{"formula": "the gas-phase reaction SbH2(OSiMe3) → SbH2 + OSiMe3", "xc": "PBE0-D3(BJ)", "reactant Sb-O distance to the leaving group [Å]": 1.952, "cumulative Wiberg-Mayer bond order of the leaving ligand to the remaining fragment": 0.75, "compliance-based force constant of the bond that breaks [N/m]": 324, "Bader charge of the leaving ligand in the reactant [e]": -0.64, "electronic bond dissociation energy without fragment relaxation [kJ mol⁻¹]": 335}
{"formula": "gas-phase reaction SbH2(OtBu) → SbH2 + OtBu", "xc": "PBE0-D3(BJ)", "reactant Sb-O distance to the leaving group [Å]": 1.959, "cumulative Wiberg-Mayer bond order of the leaving ligand to the remaining fragment": 0.78, "compliance-based force constant of the bond that breaks [N/m]": 307, "Bader charge of the leaving ligand in the reactant [e]": -0.62, "electronic bond dissociation energy without fragment relaxation [kJ mol⁻¹]": 273}
{"formula": "gas-phase reaction SbMe2(OH) → SbMe2 + OH", "xc": "PBE0-D3(BJ)", "reactant Sb-O distance to the leaving group [Å]": 1.982, "cumulative Wiberg-Mayer bond order of the leaving ligand to the remaining fragment": 0.76, "compliance-based force constant of the bond that breaks [N/m]": 301, "Bader charge of the leaving ligand in the reactant [e]": -0.64, "electronic bond dissociation energy without fragment relaxation [kJ mol⁻¹]": 348}
{"formula": "gas-phase reaction SbCl2(OiPr) → SbCl2 + OiPr", "xc": "PBE0-D3(BJ)", "reactant Sb-O distance to the leaving group [Å]": 1.919, "cumulative Wiberg-Mayer bond order of the leaving ligand to the remaining fragment": 0.83, "compliance-based force constant of the bond that breaks [N/m]": 356, "Bader charge of the leaving ligand in the reactant [e]": -0.59, "electronic bond dissociation energy without fragment relaxation [kJ mol⁻¹]": 317}